optB86b-vdW on r2SCAN geometries run on OsAl (Pm-3m, cubic), vacancy-mediated migration of lanthanum, La substituting for Os together with an Os vacancy as the initial state, whose lowest-energy solute-vacancy complex places La on an Al site (remark: the same calculation in r2SCAN missed its lab check; an upper bound) finished: activation energy of diffusion at a fixed vacancy concentration = 2.45 eV
B3LYP-D4/C-PCM run on the first transition state in the aqueous cleavage of the Ti-O bond of Ti(OH)3-OSi(OH)3 (a cluster model of a silicate of Ti) by HF, 3 further explicit waters, etchant at 1 mol/L, a path on which the metal first binds the new group; at this point: Ti-F forms finished: Ti-O distance (bond to the leaving group) = 1.883 Å, magnitude of the imaginary frequency = 157 cm-1, Ti-F distance (forming bond) = 2.408 Å, angle between the forming bond and the bond to the leaving group = 86 degrees
LC-ωPBE-D3(BJ)/SMD//B3LYP-D4 run on Ge–Ge bond scission in the Ge model cluster Ge(GeH3)(OH)2–GeH3 by F⁻(aq), no additional explicit waters, 1 M etchant, associative pathway (remark: this method missed its lab check; with so few waters the separated reactants lie too high, so the etchant seems too reactive) finished: Gibbs energy of the reactant complex relative to the separated reactants (25 °C) = -20.2 kJ/mol, Gibbs energy of the first transition state relative to the separated reactants (Ge-F forms, 25 °C) = -3.8 kJ/mol, Gibbs energy of the first intermediate relative to the separated reactants (adduct, 25 °C) = -15.4 kJ/mol, Gibbs energy of the second transition state relative to the separated reactants (Ge-Ge breaks, 25 °C) = 44.6 kJ/mol, Gibbs energy of the second intermediate relative to the separated reactants (with the bond broken and a new group on the center, 25 °C) = 38.2 kJ/mol, Gibbs energy of the third transition state relative to the separated reactants (H transfer, 25 °C) = 59.1 kJ/mol
r2SCAN run on amorphous In-Ga-Zn-O (In:Ga:Zn = 1:4:1), O atom (bonded to 3 Ga; 3.48 Å from the defect) at interstitial H (charge -1; as a hydroxyl; nearest metals Ga at 2.4 Å, Ga at 2.5 Å, In at 2.5 Å, Ga at 3.3 Å and Ga at 3.5 Å) (remark: such values missed their lab check; a learned potential made the glass; the structure isn't a minimum in HSE06; metals trap two of the electrons, and in HSE06 such forms are almost never as stable as charge +1; includes a lasting rearrangement of the glass) finished: quadrupole coupling C_Q of ¹⁷O = 6.41 MHz, field-gradient asymmetry η = 0.21